Calculated properties

r2SCAN predicts that a Ga atom (bonded to 4 O; 2.67 Å from the defect) at interstitial H (charge -1; as a hydroxyl; nearest metals Ga at 2.7 Å, In at 2.8 Å, In at 2.8 Å, Zn at 2.9 Å and In at 2.9 Å) in InGaZnO4 with an amorphous structure (remark: not checked against measurements; a learned potential made the glass; it may ionize in a larger cell; metals trap two of the electrons, and in HSE06 such forms are almost never as stable as charge +1; without the cell's charged background, about 0.2 eV higher per unit of positive charge; with the core hole its sign may differ) has an initial-state Ga 1s binding energy relative to the average for gallium in the defect-free film of -0.31 eV and a change in the atom's initial-state Ga 1s binding energy on introducing the defect of -0.12 eV.